Simulation summary

Task: estimate the r²SCAN+rVV10 on r²SCAN geometries result for an extra Ir atom in amorphous Ga2O3 (mean over cells' lowest sites) (remark: not checked against measurements; a learned potential made the glass).
Answer: transition level above valence band (+3/+1) 1.54 eV

Task: estimate the HSE06 result for Co on In's site in ZnInGaO4 [R3m] (remark: less sure for a partly filled d or f shell; the host's gap may be too narrow; this method missed its lab check).
Answer: transition level above valence band (+1/0) 0.64 eV, transition level below conduction band (+1/0) 2.42 eV, transition level above valence band (0/-1) 2.05 eV and transition level below conduction band (0/-1) 1.00 eV

Task: estimate the DD-r²SCAN result for a vacancy of O next to a vacancy of O in HfZrO4 [Pc] (on the O site with 2 Hf + 1 Zr neighbours at a mean 2.11 Å and the O site with 2 Hf + 2 Zr neighbours at a mean 2.19 Å, net spin 1 μB at charge -1 and 0 μB at charge -2, in a metastable form at charge -1) (remark: one charge is never the lowest (negative U)).
Answer: transition level above valence band (-1/-2) 5.31 eV and transition level below conduction band (-1/-2) 1.02 eV

Task: estimate the r²SCAN result for the oxygen vacancy paired with substitutional carbon on the oxygen site (V_O–C_O) in monoclinic gallium sesquioxide (on O bonded to 4 Ga at 2.01 Å on average and O bonded to 3 Ga at 1.87 Å on average, magnetization 1 μB per cell at charge +3 and 0 μB per cell at charge +2) (remark: one charge is never the lowest (negative U); the pair isn't bound at some charges; this method missed its lab check).
Answer: transition level above valence band (+3/+2) 0.37 eV and transition level below conduction band (+3/+2) 2.65 eV

Task: estimate the PBEsol on r²SCAN geometries result for an extra W atom in OSG (SiCOH) with a methyl group on every Si (ensemble mean over amorphous models, lowest-energy site in each) (remark: not checked against measurements; the glass is a bond-switching model).
Answer: transition level above valence band (+2/+1) 0.73 eV and transition level above valence band (+1/0) 1.92 eV

Q: What does DD-RSH-CAM give for substitutional beryllium on the tungsten site (Be_W) in WO3 (tungstia) [P21/c] (remark: the carriers may be the host's own; a charge may not be stable)?
A: The transition level above valence band (+2/+1) is 0.80 eV and the transition level below conduction band (+2/+1) is 3.06 eV.

Task: estimate the DD-RSH-CAM result for platinum at an interstitial site (Pt_i) in Ga3AlP4 [P-43m] (ordered phase of the alloy) (remark: a lower state may be missing; spin-orbit coupling matters here, and is left out; less sure for a partly filled d or f shell; a charge may not be stable; this method missed its lab check).
Answer: transition level above valence band (+2/+1) 0.02 eV and transition level below conduction band (+2/+1) 2.36 eV

Q: What does DD-RSH-CAM give for interstitial Cr in Ge4SeS3 [P-1] (an ordered alloy) (remark: a lower state may be missing; a less sure level; may be too deep; less sure for a partly filled d or f shell; this method missed its lab check)?
A: The transition level above valence band (+1/0) is 1.20 eV and the transition level below conduction band (+1/0) is 0.38 eV.

Q: What does r²SCAN give for an interstitial Mg atom in hydrogenated amorphous carbon (a-C:H) containing 36 at.% H (ensemble mean over amorphous models, lowest-energy site in each) (remark: not checked against measurements; the glass is a bond-switching model; charge or spin leaves the guest in some cells)?
A: The transition level above valence band (+1/0) is 0.73 eV.

Q: What does G0W0@r²SCAN + r²SCAN+rVV10 relaxation energies give for platinum at an interstitial site (Pt_i) in sphalerite zinc telluride (remark: a lower state may be missing; spin-orbit coupling matters here, and is left out; less sure for a partly filled d or f shell; a charge may not be stable; not converged with the cell's size; not checked against measurements)?
A: The transition level above valence band (0/-1) is 2.52 eV and the transition level above valence band (-1/-2) is 2.50 eV.

Q: What does HSE06 give for substitutional tantalum on the hafnium site paired with substitutional scandium on the hafnium site (Ta_Hf–Sc_Hf) in monoclinic hafnium(IV) oxide [P21/c] (lowest-energy configuration for each charge state) (remark: not checked against measurements)?
A: The transition level above valence band (0/-1) is 4.80 eV, the pressure coefficient of the transition level's height above the valence band (0/-1) is 16 meV/GPa and the pressure coefficient of the transition level's depth below the conduction band (0/-1) is -16 meV/GPa.

Q: What does HSE06 give for substitutional titanium on the yttrium site (Ti_Y) in cubic yttrium sesquioxide [Ia-3] (6-fold O-coordinated Y site, mean distance 2.28 Å, total magnetic moment 1 μB for q = +2 and 0 μB for q = +1, metastable configuration for q = +1) (remark: the host itself traps this carrier about as well)?
A: The transition level above valence band (+2/+1) is 0.40 eV and the transition level below conduction band (+2/+1) is 5.26 eV.

Q: What does r²SCAN give for an extra Ag atom in silicon-rich hydrogenated amorphous silicon nitride (SiN:H) with 13% H (mean over cells' lowest sites) (remark: not checked against measurements; the glass is a bond-switching model; charge or spin leaves the guest in some cells; inside a band)?
A: The transition level above valence band (+2/+1) is -0.34 eV.

Task: estimate the rev-vdW-DF2 result for an adatom of Pt on free-standing monolayer PdSe2 (pentagonal) (remark: the same atoms are lower as another defect; such values missed their lab check).
Answer: transition level above valence band (+1/0) -0.14 eV, transition level below conduction band (+1/0) 1.53 eV, transition level relative to the vacuum level (+1/0) -5.74 eV, transition level above valence band (0/-1) 1.12 eV, transition level below conduction band (0/-1) 0.27 eV and transition level relative to the vacuum level (0/-1) -4.47 eV

Q: What does HSE06 give for Rh on Cd's site in Mg3CdTe4 [P-43m] (an ordered alloy) (remark: spin-orbit coupling matters here, and is left out; less sure for a partly filled d or f shell; the host's gap may be too narrow)?
A: The transition level above valence band (+1/0) is 0.31 eV, the transition level below conduction band (+1/0) is 2.44 eV, the transition level above valence band (0/-1) is 1.75 eV and the transition level below conduction band (0/-1) is 1.00 eV.

Task: estimate the r²SCAN result for substitutional sodium on the calcium site paired with substitutional sodium on the calcium site (Na_Ca–Na_Ca) in CaF2 (calcium difluoride) [Fm-3m] (lowest-energy configuration for each charge state) (remark: the spin is unsure; one charge would lose its carrier to a band; not checked against measurements).
Answer: transition level above valence band (+1/0) -0.25 eV, pressure coefficient of the transition level's height above the valence band (+1/0) -11 meV/GPa and pressure coefficient of the transition level's depth below the conduction band (+1/0) 78 meV/GPa

Task: estimate the DD-r²SCAN result for substitutional nitrogen on the oxygen site (N_O) in rutile germanium(IV) oxide [P42/mnm] (net spin moment: 0 μB for charge +5, 1 μB for charge +4, metastable defect configuration for charge +4) (remark: it has rearranged away from the named sites; the same atoms are lower as another defect; an unsure charge correction).
Answer: transition level above valence band (+5/+4) 3.09 eV and transition level below conduction band (+5/+4) 1.91 eV

Task: estimate the DD-r²SCAN result for hydrogen at an interstitial site paired with substitutional aluminum on the silicon site (H_i–Al_Si) in α-quartz silicon(IV) oxide [P3221] (lowest-energy configuration for each charge state) (remark: not checked against measurements).
Answer: transition level above valence band (+1/0) 1.83 eV, pressure coefficient of the transition level's height above the valence band (+1/0) 14 meV/GPa and pressure coefficient of the transition level's depth below the conduction band (+1/0) 115 meV/GPa

Q: What does r²SCAN+rVV10 + SOC give for free-standing 2H-MoSe2 monolayer with an adsorbed B atom (remark: the same atoms are lower as another defect; such values missed their lab check)?
A: The transition level above valence band (0/-1) is 1.50 eV, the transition level below conduction band (0/-1) is -0.03 eV and the transition level relative to the vacuum level (0/-1) is -3.98 eV.

Q: What does HSE06 give for substitutional gallium on the indium site paired with substitutional gallium on the indium site (Ga_In–Ga_In) in bixbyite diindium trioxide (lowest-energy configuration for each charge state) (remark: the pair may not be bound; not checked against measurements)?
A: The transition level above valence band (+1/0) is 0.55 eV, the pressure coefficient of the transition level's height above the valence band (+1/0) is -16 meV/GPa and the pressure coefficient of the transition level's depth below the conduction band (+1/0) is 53 meV/GPa.

Task: estimate the DD-RSH-CAM result for substitutional beryllium on the aluminum site (Be_Al) in GaAl7N8 [Cm] (ordered-alloy cell, site 4b, N coordination number 4, mean interatomic distance to these N atoms 1.89 Å) (remark: this method missed its lab check).
Answer: transition level above valence band (+1/0) 0.32 eV and transition level below conduction band (+1/0) 5.66 eV

Task: estimate the HSE06 result for interstitial O in amorphous In-Ga-Zn oxide (In:Ga:Zn = 2:1:1) (at a site where it rests at charge 0 as a peroxide ion, with O bonded to Ga at 2.01 Å, In at 2.18 Å, and O bonded to In at 2.20 Å, In at 2.21 Å, In at 2.60 Å) (remark: a learned potential made the glass; not checked against measurements, and a related check on crystals missed; one site in one model; includes a lasting rearrangement of the glass).
Answer: transition level above valence band (0/-2) 1.63 eV

Task: estimate the r²SCAN+rVV10 with HSE06 band edges + a hydrogenic model with r²SCAN's band mass result for lithium at an interstitial site (Li_i) in zinc-blende indium monoantimonide (remark: an unsure finite-size correction; a lower state may be missing; spin-orbit coupling matters here, and is left out; this method missed its lab check).
Answer: transition level above valence band (+1/0) 0.36 eV and transition level below conduction band (+1/0) 0.00 eV

Task: estimate the r²SCAN result for interstitial Fe in zinc-blende GaAs [F-43m] (in its lowest form at each charge) (remark: one charge would lose its carrier to a band).
Answer: transition level above valence band (+2/+1) -0.01 eV, pressure coefficient of the transition level's height above the valence band (+2/+1) -43 meV/GPa and pressure coefficient of the transition level's depth below the conduction band (+2/+1) 153 meV/GPa